diamond cubic elemental silicon, Sn_Si-Te_Si, charge +2, atom: Te with 3 Si at 2.60 Å and 1 Sn at 2.83 Å, part of the defect by PBEsol ΔSCF on r2SCAN geometries (remark: such values missed their lab check, which had only other elements; one k-point can split like atoms by about 0.3 eV) -> Te 3d core-level shift with respect to Te_Si in the +2 charge state -0.18 eV